First-principles data

At the rev-vdW-DF2 level, RuI3* → RuI2* + I* on Ru(0001) (remark: this method puts whole depositions too far uphill) shows a surface reaction energy ΔE, each adsorbate in its own cell of -0.26 eV.